First-principles data

Formula & Space group & Case & Method & Calculated bandgap energy [eV] \\
\hline
Li3Hf4As5 & R-3m, no. 166 & without spin polarization & r2SCAN & 0.00 \\
Li2SrTiO4 & I-42m & - & HSE06 & 6.58 \\